Calculations on an O atom (bonded to 1 In and 2 Ga; 3.11 Å from the defect) at an O vacancy (charge 0; the missing O was bonded to 2 In and 2 Ga; nearest metals Ga at 1.7 Å, In at 1.9 Å, Ga at 2.6 Å, In at 2.7 Å and Ga at 3.6 Å) in amorphous multicomponent oxide with In, Ga and Zn cations in a mole ratio of 2:3:1 with LAK on r²SCAN geometries (remark: such values missed their lab check; a learned potential made the glass) yield a quadrupole coupling C_Q of ¹⁷O of 5.68 MHz.

With r²SCAN, we obtain for an O atom (bonded to 3 Ga at 1.83 to 2.13 Å) in amorphous indium gallium oxide with an atomic In:Ga ratio of 1:2 (non-defective cell, melt-quench realization 7) (remark: such values missed their lab check; a learned potential made the glass) a quadrupole coupling C_Q of ¹⁷O of 5.66 MHz and a field-gradient asymmetry η of 0.61.

With r²SCAN, we obtain for an O atom (bonded to 3 In and 1 Zn; 3.25 Å from the defect) at interstitial H (charge -1; as a hydroxyl; nearest metals Zn at 2.3 Å, Zn at 2.4 Å, Zn at 2.7 Å, In at 2.7 Å and In at 3.0 Å) in amorphous indium zinc oxide with an atomic In:Zn ratio of 2:1 (remark: such values missed their lab check; a learned potential made the glass; it may ionize in a larger cell; metals trap two of the electrons, and in HSE06 such forms are almost never as stable as charge +1; the sign means little, as η is near 1) a quadrupole coupling C_Q of ¹⁷O of 1.92 MHz and a field-gradient asymmetry η of 0.97.